* hexagonal Ga₂Ir₃Sr [P6/mmm], strained +3.38% in shear between [1-100] and [11-20]: r²SCAN ⟨d_NN⟩ 2.642 angstrom, smallest first-neighbour distance of gallium 2.526 angstrom, longest Ga bond length in the first coordination shell 2.549 angstrom
* CO2-III [Cmce], at 6 GPa: LDA frequency of the lowest Γ-point optical mode (negative values denote imaginary frequencies) 115.6 cm⁻¹